Computed values

We ran r²SCAN on NaSr3Be3(BO3)3F4 (space group R3m) and found that its density ρ is 3.52 g/cm^3, its ΔE vs. competing phases is 44 meV/atom and its cohesive energy E_c is 6.01 eV per atom.